Calculated properties

compound, system, method, remark, result
amorphous In-Ga oxide (In:Ga = 1:2), "O atom (bonded to 1 In and 2 Ga at 1.90 to 2.18 Å), defect-free, quenched sample 7", r²SCAN, such values missed their lab check; a learned potential made the glass, nuclear quadrupole coupling constant C_Q of ¹⁷O -3.65 MHz; asymmetry parameter η of the electric field gradient tensor 0.57
amorphous In-Zn-O with In:Zn = 1:2, "O atom (bonded to 4 Zn; 3.81 Å from the defect) at interstitial H (charge -1; as a hydroxyl; nearest metals In at 2.4 Å, Zn at 2.5 Å, Zn at 2.5 Å, In at 2.6 Å and Zn at 3.4 Å)", r²SCAN, "such values missed their lab check; a learned potential made the glass; it may ionize in a larger cell; metals trap two of the electrons, and in HSE06 such forms are almost never as stable as charge +1", nuclear quadrupole coupling constant C_Q of ¹⁷O -2.58 MHz; asymmetry parameter η of the electric field gradient tensor 0.23
amorphous In-Ga-O with In:Ga = 1:1, "O atom (bonded to 1 In and 2 Ga at 1.86 to 2.05 Å), defect-free, quenched sample 5", r²SCAN, such values missed their lab check; a learned potential made the glass, nuclear quadrupole coupling constant C_Q of ¹⁷O 4.10 MHz; asymmetry parameter η of the electric field gradient tensor 0.55
amorphous In-Ga oxide (In:Ga = 2:1), "O atom (bonded to 2 In and 1 Ga at 1.90 to 2.18 Å), defect-free, quenched sample 3", r²SCAN, such values missed their lab check; a learned potential made the glass, nuclear quadrupole coupling constant C_Q of ¹⁷O 3.58 MHz; asymmetry parameter η of the electric field gradient tensor 0.69
amorphous form of InGaZnO4, "O atom (bonded to 1 In, 1 Ga and 1 Zn; 3.10 Å from the defect) at an O vacancy holding one H (charge -1; as H on metal; the missing O was bonded to 2 In and 2 Zn; nearest metals Zn at 1.8 Å, Zn at 2.0 Å, In at 2.1 Å, In at 2.6 Å and Zn at 3.8 Å)", HSE06 on r2SCAN geometries, "such values missed their lab check; a learned potential made the glass; it may ionize in a larger cell; metals trap two of the electrons, and in HSE06 such forms are almost never as stable as charge +1", nuclear quadrupole coupling constant C_Q of ¹⁷O 6.20 MHz
amorphous In-Zn-O with In:Zn = 1:3, "O atom (neighbours Zn at 1.99 Å (which has 4 O), Zn at 2.00 Å (4 O), Zn at 2.06 Å (4 O), In at 2.20 Å (4 O); 2.74 Å from the defect) at an O vacancy (charge +2; the missing O was bonded to 1 In and 3 Zn; nearest metals Zn at 2.3 Å, Zn at 2.3 Å, Zn at 2.5 Å, In at 2.5 Å and Zn at 3.1 Å)", LAK on r2SCAN geometries, such values missed their lab check; a learned potential made the glass; includes a lasting rearrangement of the glass, nuclear quadrupole coupling constant C_Q of ¹⁷O 3.86 MHz; asymmetry parameter η of the electric field gradient tensor 0.47
amorphous Ga-Zn-O with Ga:Zn = 1:5, "O atom (bonded to 4 Zn; 3.40 Å from the defect) at interstitial H (charge +1; as a hydroxyl; nearest metals Zn at 2.4 Å, Zn at 2.6 Å, Zn at 3.1 Å, Ga at 3.1 Å and Zn at 3.1 Å)", r²SCAN, such values missed their lab check; a learned potential made the glass, nuclear quadrupole coupling constant C_Q of ¹⁷O 1.33 MHz; asymmetry parameter η of the electric field gradient tensor 0.76
amorphous InGaZnO_x (In/Ga/Zn molar ratio 1/3/6), "O atom (bonded to 1 Ga and 3 Zn; 2.76 Å from the defect) at interstitial H (charge -1; as H on metal; nearest metals Zn at 1.7 Å, Ga at 1.7 Å, Zn at 2.5 Å, Zn at 2.9 Å and Zn at 3.1 Å)", HSE06 on r2SCAN geometries, such values missed their lab check; a learned potential made the glass; usually not the lowest form at this charge, nuclear quadrupole coupling constant C_Q of ¹⁷O -2.25 MHz